Simulation summary

[r²SCAN+rVV10] Cs2CuVS4 (Fddd): reaction energy for loss of solid sulfur = 1.36 eV per S atom, mass of sulfur liberated in step 1 relative to initial sample mass = 6.3 %
[r²SCAN+rVV10] TiBa3S5 (I4/mcm, no. 140): reaction energy for loss of solid sulfur = 1.90 eV per S atom, mass of sulfur liberated in step 1 relative to initial sample mass = 5.2 %
[r²SCAN+rVV10] Sc2CaK2S5 (R3m, no. 160) (remark: the crystal is unstable): reaction energy for loss of solid sulfur = 3.58 eV per S atom
[DFT-r2SCAN] ZrLi2S3 (C2/c, no. 15) (remark: the crystal is unstable): reaction energy for loss of solid sulfur = 1.85 eV per S atom
[DFT-r2SCAN] 1T-ZrS2 (P-3m1, no. 164): reaction energy for loss of solid sulfur = 1.39 eV per S atom, mass of sulfur liberated in step 1 relative to initial sample mass = 8.3 %
[r²SCAN+rVV10] RbScS2 (R-3m): reaction energy for loss of solid sulfur = 3.72 eV per S atom, mass of sulfur liberated in step 1 relative to initial sample mass = 8.2 %
[r²SCAN+rVV10] MgSc2S4 (Fd-3m): reaction energy for loss of solid sulfur = 1.96 eV per S atom, mass of sulfur liberated in step 1 relative to initial sample mass = 4.6 %
[DFT-r2SCAN] Ag2ZnIn2S5 (Cm) (remark: the crystal is unstable): reaction energy for loss of solid sulfur = 0.43 eV per S atom